Computed values

## gas-phase dissociative electron attachment e⁻ + ZnEt(NHMe) → Zn(NHMe)⁻ + C2H5
B2GP-PLYP-D3(BJ)//ωB97X-D3(BJ) results
remark: not checked against measurements
thermodynamic energy threshold E_thr at 0 K: 1.71 eV

## gas-phase dissociative ionization e⁻ + IrMeCl2 → IrMeCl⁺ + Cl + 2 e⁻
r2SCAN-D4//ωB97X-D3(BJ) results
remark: not checked against measurements
thermodynamic energy threshold E_thr at 0 K: 12.34 eV

## gas-phase dissociative electron attachment e⁻ + AlH2(SiMe3) → AlH2⁻ + SiMe3
PBE0-D3(BJ)//ωB97X-D3(BJ) results
remark: not checked against measurements
thermodynamic energy threshold E_thr at 0 K: 1.80 eV

## electron-induced dipolar dissociation (DD) of an isolated WO molecule into W⁺ and O⁻
ωB97M-V//ωB97X-D3(BJ) results
remark: not checked against measurements; includes a large, rough spin-orbit shift; a ground state's spin is unsure
thermodynamic energy threshold E_thr at 0 K: 13.42 eV

## gas-phase electron-impact dissociative ionization e + ReOF₃ → ReF₃⁺ + O + 2e
B2GP-PLYP-D3(BJ)//ωB97X-D3(BJ) results
remark: not checked against measurements
thermodynamic energy threshold E_thr at 0 K: 15.29 eV

## dissociative electron attachment to gas-phase Mo(CO)₂(NH₃) producing Mo(CO)(NH₃)⁻ and CO
B2GP-PLYP-D3(BJ)//ωB97X-D3(BJ) results
remark: not checked against measurements; a ground state's spin is unsure
thermodynamic energy threshold E_thr at 0 K: 1.95 eV

## the gas-phase dissociative electron attachment e⁻ + SiFBr3 → SiBr3 + F⁻
PBE0-D3(BJ)//ωB97X-D3(BJ) results
remark: not checked against measurements
thermodynamic energy threshold E_thr at 0 K: 2.90 eV

## electron-impact dissociative attachment of CoF(NH₂) gas forming Co(NH₂) and F⁻
PBE0-D3(BJ)//ωB97X-D3(BJ) results
remark: not checked against measurements
thermodynamic energy threshold E_thr at 0 K: 2.14 eV

## the gas-phase dissociative electron attachment e⁻ + MoOBr2 → MoOBr + Br⁻
CCSD(T)//ωB97X-D3(BJ) results
remark: not checked against measurements; some of this molecule's thresholds have a large triples correction
thermodynamic energy threshold E_thr at 0 K: 0.50 eV

## the gas-phase dissociative electron attachment e⁻ + InF3(CO) → InF2(CO) + F⁻
ωB97M-V//ωB97X-D3(BJ) results
remark: not checked against measurements
thermodynamic energy threshold E_thr at 0 K: 1.26 eV

## gas-phase dissociative ionization e⁻ + Ge(NHMe)(NEtMe) → Ge(NHMe)⁺ + NEtMe + 2 e⁻
r2SCAN-D4//ωB97X-D3(BJ) results
remark: not checked against measurements
thermodynamic energy threshold E_thr at 0 K: 9.60 eV

## gas-phase reaction e + ClO₂F → ClOF + O⁺ + 2e
PBE0-D3(BJ)//ωB97X-D3(BJ) results
remark: not checked against measurements
thermodynamic energy threshold E_thr at 0 K: 16.95 eV

## gas-phase ion-pair formation e⁻ + ZrF4(NMe3) → ZrF3(NMe3)⁺ + F⁻ + e⁻
PBE0-D3(BJ)//ωB97X-D3(BJ) results
remark: not checked against measurements
thermodynamic energy threshold E_thr at 0 K: 8.87 eV

## the gas-phase dissociative electron attachment e⁻ + NbF5(OH2) → NbF5⁻ + H2O
r2SCAN-D4//ωB97X-D3(BJ) results
remark: not checked against measurements
thermodynamic energy threshold E_thr at 0 K: -0.75 eV

## gas-phase electron-impact dissociative ionization e + ZnF₂ → ZnF⁺ + F + 2e
ωB97M-V//ωB97X-D3(BJ) results
remark: not checked against measurements
thermodynamic energy threshold E_thr at 0 K: 14.50 eV

## reaction CHClI(g) + e⁻ → CHCl⁺(g) + I⁻(g) + e⁻
CCSD(T)//ωB97X-D3(BJ) results
remark: not checked against measurements
thermodynamic energy threshold E_thr at 0 K: 8.50 eV

## the gas-phase ion-pair formation e⁻ + SnF2Cl → SnF2⁺ + Cl⁻ + e⁻
ωB97M-V//ωB97X-D3(BJ) results
remark: not checked against measurements
thermodynamic energy threshold E_thr at 0 K: 9.03 eV

## C₂H₃⁻ formation by dissociative electron capture in gaseous AsH₂(vinyl) with loss of neutral AsH₂
B2GP-PLYP-D3(BJ)//ωB97X-D3(BJ) results
remark: not checked against measurements
thermodynamic energy threshold E_thr at 0 K: 2.42 eV

## electron-impact dissociative attachment of MoHCl₃ gas forming MoCl₃ and H⁻
CCSD(T)//ωB97X-D3(BJ) results
remark: not checked against measurements
thermodynamic energy threshold E_thr at 0 K: 1.68 eV

## gas-phase reaction e + GeClI₃ → GeClI₂ + I⁺ + 2e
CCSD(T)//ωB97X-D3(BJ) results
remark: not checked against measurements
thermodynamic energy threshold E_thr at 0 K: 12.59 eV

## gas-phase ion-pair formation e⁻ + SiH3(NHMe) → SiH3⁻ + NHMe⁺ (rearranged) + e⁻
ωB97M-V//ωB97X-D3(BJ) results
remark: not checked against measurements
thermodynamic energy threshold E_thr at 0 K: 8.60 eV

## gas-phase dissociative electron attachment e⁻ + Mo(NtBu)(NH2) → Mo(NtBu)⁻ + NH2
ωB97M-V//ωB97X-D3(BJ) results
remark: not checked against measurements
thermodynamic energy threshold E_thr at 0 K: 3.18 eV

## gas-phase electron-impact dissociative ionization e + BHCl₂ → BCl₂⁺ + H + 2e
r2SCAN-D4//ωB97X-D3(BJ) results
remark: not checked against measurements
thermodynamic energy threshold E_thr at 0 K: 11.69 eV

## the gas-phase dissociative electron attachment e⁻ + MoCl3(OiPr) → MoCl2(OiPr) + Cl⁻
B2GP-PLYP-D3(BJ)//ωB97X-D3(BJ) results
remark: not checked against measurements
thermodynamic energy threshold E_thr at 0 K: -0.02 eV